DFT results

| crystal | space group | functional | r2SCAN band gap before spin-orbit correction [eV] |
|---|---|---|---|
| SrLaScO4 | I4mm | r2SCAN meta-GGA | 3.77 |
| C₂S₂Cl₄ | P2₁/c, monoclinic | r2SCAN meta-GGA | 3.15 |
| HgCdRe₂O₈ | C2/m, monoclinic | r2SCAN meta-GGA | 3.09 |
| PbFCl-type BaHCl | - | r2SCAN meta-GGA | 3.79 |
| ZrH₂S | R3m, rhombohedral | r2SCAN meta-GGA | 0.46 |
| La₃In₅O₁₂ | Ia-3d, cubic | r2SCAN meta-GGA | 2.73 |
| Ba₈P₅I | I-4, tetragonal | r2SCAN meta-GGA | 1.42 |
| C₄H₄Li₂O₆ | P2₁/c, monoclinic | r2SCAN meta-GGA | 4.91 |